Computed values

Compound, Symmetry, Method, Result
HfRhRuSc, No. 216, r2SCAN, states at the Fermi level 0.26 per eV per atom
Bi2Ge2Mg5, No. 64, r2SCAN, unscreened plasma energy of free electrons 3.15 eV; least unscreened plasma energy over polarisations 1.91 eV; lowest plasmon 14.15 eV; sunlight absorbed by an opaque piece 44 %; daylight through a 10 nm film 15 %; width of hyperbolic range 0.00 eV
As2BiCa2, No. 127, r2SCAN+rVV10, quadrupole coupling size (Bi) 605 MHz; highest NQR line (Bi) 101 MHz; field gradient Vzz (As) 18.5 ×10²¹ V/m²; field gradient's asymmetry (As) 0.12; quadrupole coupling size (As) 139 MHz; highest NQR line (As) 69.9 MHz
Cu5Mg2Ni, No. 123, r2SCAN, elastic constant (C11) 144 GPa; elastic constant (C12) 101 GPa; elastic constant (C13) 107 GPa; elastic constant (C33) 145 GPa; elastic constant (C44) 77.7 GPa; elastic constant (C66) 73.3 GPa
Sc2Mg, C2/m, r2SCAN, nearest neighbours (Sc–Sc) 3.17 Å; nearest neighbours (Mg–Mg) 3.22 Å
AsCuNaO4, No. 14, r2SCAN+U, energy above hull 0.0 meV/atom; density 4.46 g/cm³
IO7PPb2, No. 14, HSE06, theoretical band gap 4.58 eV
Y4P3Te, P63/mmc, r2SCAN, width of hyperbolic range 0.32 eV; mean interband ε2 from 800 to 2500 nm 13